Within DFT-r2SCAN, the symmetric tilt grain boundary in hcp Ru with tilt axis [1-100] and grain boundary plane (11-21) is found to have a minimum Ru-Ru internuclear distance of 2.52 Å.